First-principles data

GFN1-xTB (tight binding) run on tetragonal AlB4N5 [I-4m2, no. 119], biaxial ε_∥ = -1.5%, (100) plane (remark: doubtful) finished: directionally averaged hole effective mass (harmonic mean) = 2.076 m₀
r2SCAN+D3(BJ) run on triclinic C18H12N4 [P-1, no. 2], at 1.5 GPa (remark: doubtful) finished: directionally averaged hole effective mass (harmonic mean) = 0.580 m₀
WC run on tetragonal AlCuGa4Te8 [P-42m, no. 111] (remark: doubtful: the gap is so narrow that the bands may be inverted) finished: directionally averaged hole effective mass (harmonic mean) = 0.743 m₀
DFT-r2SCAN run on hexagonal LuTe2Tl [P63/mmc, no. 194] finished: directionally averaged hole effective mass (harmonic mean) = 0.231 m₀, G_H = 20.19 GPa, Young's modulus E in the Hill approximation = 50.69 GPa, elastic stiffness constant C11 = 59.80 GPa, elastic stiffness constant C12 = 20.59 GPa